cesium potassium indium chloride CsK₂InCl₆ [#146], +2% biaxial strain in the (0001) plane, other dimensions held; r²SCAN; mean distance to the nearest neighbour: 2.760 Å; shortest distance from K to its first shell of neighbours: 3.115 Å; longest distance from K to its first shell of neighbours: 3.355 Å